## Al₄ZrC₄ in P3̄m1, selenium dissolved at low concentration
r2SCAN results
ΔH_sol(Se on C site): -0.84 eV
enthalpy of solution of Se substituting for C at the solubility limit: 0.67 eV
Se_C defect relaxation volume ΔV_rel: 13.1 Å^3

## Nb₂Y₂C₃ in C2/m
r2SCAN results
compression modulus: 152 GPa

## NdSbO4 in P21/c
HSE06 results
volume per atom: 13.3 Å³ per atom

## TaTi₁₅Cu₈O₄₀ in P1
HSE06 results
E_f: -2.52 eV/atom

## Sn₆InSe₈ in R3̄
r2SCAN+rVV10 results
E_f: -0.39 eV/atom

## PtIr₂La₆ in P3̄1m
r2SCAN results
density ρ: 7.70 g/cm³
energy above the convex hull of competing phases: 33 meV per atom
cohesive energy: 5.56 eV/atom
DOS(E_F): 0.75 per eV per atom

## GaTi₂N in P6₃/mmc, face: (0 0 1)
r2SCAN results
minimum surface energy among terminations of the (001) plane: 1.95 J/m2
WF of the (001) termination with the lowest surface energy: 4.20 eV

## LiY18Cu5Si6S42 in R3
r2SCANh results
net magnetization: 0.00 μ_B/atom

## MoNbN in P4/nmm
r2SCAN results
density ρ: 9.05 g/cm³
energy above the convex hull of competing phases: -6 meV per atom
cohesive energy: 6.51 eV/atom
DOS(E_F): 0.27 per eV per atom

## lanthanum stannate in C2/m
r2SCAN+rVV10 results
shear modulus G: 18 GPa
elastic modulus: 50 GPa

## Ti₄BN₂ in Cmcm, (130) surface
r2SCAN results
electron work function: 3.78 eV

## Al₄La₂O₉ in Pbam
HSE06 results
calculated smallest direct gap: 5.37 eV
calculated E_g (with SOC): 5.32 eV
density ρ: 4.84 g/cm³
energy above the convex hull of competing phases: 102 meV per atom